{"formula": "PbBr₂ (plumbous bromide)", "sg": "P3m1, no. 156", "case": "ultrathin sheet, 1L", "xc": "r2SCAN+rVV10", "ionization potential (IP) [eV]": 7.27}
{"formula": "Pt₃Se₄Te₂", "sg": "P3m1, no. 156", "xc": "PET-MAD-S 1.6 (machine-learned potential)", "remark": "doubtful: it includes the strain energy of another functional's geometry", "heat of formation [eV atom⁻¹]": -0.41}
{"formula": "ScIn₃Ga₂Al₂O₁₂", "sg": "R3, no. 146", "xc": "MACE-MPA-0+D3(BJ) (machine-learned potential)", "volume [Å³/atom]": 10.7}
{"formula": "BPS3O", "sg": "P1", "xc": "MACE-MPA-0 (machine-learned potential)", "v_t (polycrystal) [km/s]": 3.445, "θ_D from elastic constants [K]": 436.3}
{"formula": "ordered PdGe₀.₅Si₀.₅", "sg": "Pmn2₁, no. 31", "case": "(100) slab, 6.9 Å slab", "xc": "DFT (PBE)", "E_surf [J/m²]": 1.14}
{"formula": "pseudobrookite-type magnesium dititanate", "case": "(001) slab, 10.1 Å slab", "xc": "MACE-MPA-0+D3(BJ) (machine-learned potential)", "E_surf [J/m²]": 1.47}
{"formula": "Li₂Sn₅", "sg": "P4/mbm, no. 127", "case": "(100) slab, 5.1 Å slab", "xc": "DFT (PBEsol)", "⟨d_NN⟩ [angstrom]": 2.907, "film thickness measured between the outermost atomic centers [angstrom]": 2.661, "closest atom–atom distance [angstrom]": 2.854}
{"formula": "In₂Ga₂AsP₃", "sg": "Pm, no. 6", "xc": "GFN1-xTB (tight binding)", "volume [Å³/atom]": 24.2}
{"formula": "alpha-strontium disilicide", "case": "substitutional La on the Sr site (La_Sr), 1 out of 16", "xc": "optB88-vdW", "remark": "doubtful: it includes the strain energy of another functional's geometry", "substitution energy [eV]": 0.20}
{"formula": "HfTiGe₂O₈", "sg": "I4̄m2, no. 119", "xc": "PBE+U", "computed band gap [eV]": 2.91}
{"formula": "6H-CdI2", "sg": "P3m1", "case": "sheet, 2 layers", "xc": "DFT-LDA", "ionization potential (IP) [eV]": 6.32}
{"formula": "LaCuPt₄", "sg": "Cmmm, no. 65", "xc": "PET-OMat-S (machine-learned potential)", "bulk modulus [GPa]": 155}